Computed values

With r2SCAN, we obtain for the (010) orthorhombic AlInSc3N5 surface (Imm2) (4.5-Å-thick slab) a VBM depth below vacuum of 4.0 eV.
With PBEsol, we obtain for HfZrNbN3 (I4mm) (remark: doubtful) an average DOS within approximately ±0.4 eV of the Fermi level of 0.325 states/eV per atom.